Simulation summary

When the reaction N-H* + Co(iPr-amd)2 → N-Co(iPr-amd)* + HiPr-amd (first ligand exchange; iPr-amd = N,N'-diisopropylacetamidinato) on β-phase Si3N4(0001) with surface group densities of 6.0 nm⁻² (NH2) and 6.0 nm⁻² (NH) (1.50 nm² cell) is calculated with r2SCAN+rVV10 (remark: this method missed its lab check on barriers; a higher saddle may lie on the way), the surface reaction barrier from the adsorbed reactant, E_act is 0.53 eV, the E_b,rev referenced to the adsorbed products is 0.12 eV and the overall energy barrier including desorption (largest rise from any state to a later one) is 1.42 eV.
We ran PBEsol ΔSCF on r2SCAN+rVV10 geometries on a surface Ni atom (bonded to 4 Si, and to W of the adsorbate; 0.1 Å above the adsorbate-free surface's top heavy atom) beside intact adsorbed W(NtBu)2(NMe2)2 on bare NiSi(010), in the setting Pnma, whose b is the shortest axis (coverage 0.44 per nm²) (remark: its lab check passed, but had no case like this; the thin slab distorts; the surface is metastable, as it has a lower form; partly dissociated, with a bond stretched by over 18%) and found that its Ni 2p3/2 BE shift from the substrate signal is -0.44 eV.
We ran harmonic transition-state theory on optB88-vdW//rev-vdW-DF2 on AlH(N(CH3)2)* → AlH* + N(CH3)2* on the Al-terminated Ni2Al3(10-11) surface (remark: the same calculation in rev-vdW-DF2 missed its lab check on barriers) and found that its log10 of the forward rate constant in s⁻¹ at 200 °C is 6.5, its log10 of the forward rate constant in s⁻¹ at 300 °C is 7.7, its log10 of the forward rate constant in s⁻¹ at 400 °C is 8.5 and its log10 of the backward rate constant in site⁻¹ s⁻¹ at 300 °C and unit coverages is 5.7.
When a Ga atom (bonded to 4 O; to 5 O without the defect; 3.31 Å from the defect) at an O vacancy with two H 3.9 and 4.1 Å away (charge 0; as two H on metals; the missing O was bonded to 3 Ga; the metals nearest to the vacant site are Ga at 2.1 Å, Ga at 2.1 Å, Ga at 2.8 Å, Ga at 2.9 Å and Ga at 2.9 Å) in amorphous InGaO_x (In/Ga = 1/5) is calculated with LAK on r2SCAN geometries (remark: such values missed their lab check; a learned potential made the glass; includes a lasting rearrangement of the glass), the gallium-71 quadrupolar coupling C_Q is 19.5 MHz.
When a La_Zr center in monoclinic zirconium dioxide (P21/c) (net spin 2 μB at charge +1 and 1 μB at charge 0) is calculated with HISS + one-dimensional multiphonon theory with HSE06 coupling (remark: the same atoms are lower as another defect; the host also self-traps holes; from an extrapolated curve; near or past the s-wave limit, so it only shows fast capture; such values missed their lab check badly, and real capture can be far faster), the direct nonradiative multiphonon hole capture cross section at room temperature, initial charge state 0 is 1.7e-14 cm².
When an O atom (bonded to 2 Ga and 1 Zn; 3.37 Å from the defect) at an O vacancy holding one H (charge -1; as H on metal; the missing O was bonded to 1 In, 2 Ga and 1 Zn; nearest metals Ga at 1.8 Å, In at 1.9 Å, Ga at 2.3 Å, Zn at 2.3 Å and Ga at 3.5 Å) in amorphous In-Ga-Zn oxide (In:Ga:Zn = 3:2:1) is calculated with r2SCAN (remark: such values missed their lab check; a learned potential made the glass; metals trap two of the electrons, and in HSE06 such forms are almost never as stable as charge +1), the ¹⁷O C_Q is 4.55 MHz and the electric field gradient asymmetry parameter is 0.57.
We ran DD-r2SCAN on the (Te_As + Mg_Ga) complex in gallium arsenide (in its lowest form at each charge) and found that its relaxation volume ΔV_rel of the 0 charge state is 18.9 Å3, its strain derivative of the formation energy in charge state 0 under tensile biaxial strain in the (001) plane is -101 meV/%, its strain derivative of the defect formation energy for uniaxial stress along [110] (tensile strain positive), charge state 0, minimum over defect orientations is -57 meV/% and its strain derivative of the defect formation energy for uniaxial stress along [110] (tensile strain positive), charge state 0, maximum over defect orientations is -42 meV/%.
We ran PBEsol on HSE06 geometries on the (Zn_In + Si_In) complex in bixbyite indium(III) oxide (Ia-3) (charge +1, spin 1/2, on the In site with 6 O at a mean 2.19 Å and the In site with 6 O at a mean 2.19 Å, about C1 symmetry, nucleus: In with 6 O at 2.14 to 2.41 Å, 2.19 Å from the atom with the most spin) (remark: a lower, rearranged state exists; the isotropic part lacks core polarization) and found that its ¹¹⁵In isotropic hyperfine constant is -79.8 MHz and its b(¹¹⁵In) (A∥ = a + 2b) is 1.18 MHz.
When an additional O atom in a-Ti38B25N37 (in one cell, at the most stable site, with nearby atoms Ti 1.98, Ti 2.00, Ti 2.04, Ti 2.15 Å away, without zero-point energy) is calculated with r2SCAN (remark: not checked against measurements; a site's energy may be too low, if the glass itself settled; a most stable site has a host atom moved to another place, and a lower one may have been missed; a learned potential made the glass), the ΔE_sol per atom from triplet O2(g) at the lowest-energy site is -4.48 eV.
We ran r2SCAN+rVV10//rev-vdW-DF2 on the reaction HCOOH* → COOH* + H* on Ru(0001) precovered with 1.3 hfac per nm² (1.59 nm² cell, hfac: hexafluoroacetylacetonate) (remark: not checked against measurements; an adsorbed state may be short-lived) and found that its reaction energy with each species adsorbed separately is -0.60 eV.
We ran PBEsol on the band of the Si-O stretch of OH bonded to Si (mixed with the motion of the slab's own bonds; bend of OH bonded to Hf and Si; 6 modes per cell) at the reacting site after the step O-H* + Hf(OiPr)4 → O-Hf(OiPr)3* + iPrOH on SiO2(101) (α-cristobalite, 4.9 single silanols/nm²) (1.6 nm² cell) (remark: not checked against measurements; another conformer than in r2SCAN+rVV10; the product may have lower forms) and found that its I_IR per cell (E ⊥ surface) is 330 km/mol.
When a surface Ti atom (bonded to 8 Si, and to Br of the adsorbate; 0.1 Å above the adsorbate-free surface's top heavy atom; one of 2 alike) beside intact adsorbed TiBr4 on bare C54-TiSi2(001) (coverage 0.64 per nm²) is calculated with PBEsol ΔSCF on r2SCAN+rVV10 geometries (remark: its lab check passed, but had no case like this; the thin slab distorts; the surface is metastable, as it has a lower form; partly dissociated, with a bond stretched by over 18%), the Ti 2p3/2 BE shift from the substrate signal is 0.65 eV.